We ran rVV10 on Ga2Y2I5Cl3 (P1, triclinic) and found that its mean bond length at the Cl site for 3-fold coordination is 2.896 angstrom.